Computed values

compound; method; remark; result
Ta on W's site beside a vacancy of Se in free-standing monolayer 2H-WSe2; rev-vdW-DF2; -; equilibrium charge state at midgap -1 e
in-plane N_Se + V_Se pair in a suspended 2H-MoSe2 monolayer; HSE06; -; "equilibrium charge state at midgap -1 e; upper limit of the stable charge-state range 0.00 e; minimum stable defect charge q_min -1 e"
single N-for-S substitution in a freestanding 2H-WS2 monolayer strained in plane to ε_xx = ε_yy = +4%; dielectric-dependent range-separated hybrid r²SCAN; -; "equilibrium charge state at midgap 0.00 e; upper limit of the stable charge-state range 1 e; minimum stable defect charge q_min -1 e"
S vacancy filled by CH in a freestanding 2H-MoS2 monolayer; dielectric-dependent range-separated hybrid r²SCAN; a charge is only barely stable; "equilibrium charge state at midgap -1 e; upper limit of the stable charge-state range 1 e; minimum stable defect charge q_min -1 e"
Pt vacancy (V_Pt) in an unsupported 1T-PtSe2 monolayer; HSE06; -; "equilibrium charge state at midgap 0.00 e; upper limit of the stable charge-state range 1 e; minimum stable defect charge q_min -1 e"
substitutional Ni on the N site (Ni_N) in freestanding monolayer h-BN; r²SCAN+rVV10; -; equilibrium charge state at midgap 0.00 e
titanium atom replacing molybdenum in a free-standing 2H-MoTe2 monolayer; dielectric-dependent range-separated hybrid r²SCAN; -; "equilibrium charge state at midgap -1 e; upper limit of the stable charge-state range 1 e; minimum stable defect charge q_min -2 e"
vacancy of P beside a vacancy of P across the layer in free-standing monolayer phosphorene; rev-vdW-DF2; -; equilibrium charge state at midgap 0.00 e